Computed values

When the reaction CH3F* → CH3* + F* on Si-terminated C49-TiSi2(021) (axes a < c < b) is calculated with rev-vdW-DF2 (remark: this method missed its lab check), the activation energy (Ea) relative to the adsorbed reactant state is 0.84 eV and the Ea,app (from the gas-phase reactant) is 0.64 eV. We ran RPBE//rev-vdW-DF2 on the reaction CoCl* + H* → Co* + HCl* on Si-terminated CoSi2(111) precovered with 8.1 Cl per nm² (1.12 nm² cell) (remark: the layer rearranges into a higher form than its reference, and a lower one may exist; only an estimate, as no saddle converged) and found that its transition-state energy relative to that on the clean surface, both referenced to the gas phase is 3.03 eV. When the 36 In atoms in amorphous In-Ga-Zn oxide (In:Ga:Zn = 3:1:2) (defect-free, quenched sample 6) is calculated with HSE06 on r2SCAN geometries (remark: such values missed their lab check, which had only other elements; a learned potential made the glass), the absolute indium-115 quadrupolar coupling C_Q averaged over all indium atoms is 220 MHz, the mean absolute ¹¹⁵In C_Q of the 17 InO5 sites is 234 MHz and the mean absolute ¹¹⁵In C_Q of the 18 InO6 sites is 212 MHz. We ran RPBE on rescaled r2SCAN geometries on an isolated 1.17 nm thick (010) slab of NiSi in Pnma (7 ML, T = 300 K, I ∥ [001]) (remark: not checked against measurements) and found that its ballistic conductance per unit width G/W is 6.80 G₀/nm, its ballistic conductance per unit cross-sectional area is 0.444 ×10¹⁵ S/m², its per-area ballistic conductance ratio (G/A)/(G/A)_bulk is 0.907 and its conductivity normalised by its bulk value at the same constant τ is 0.606.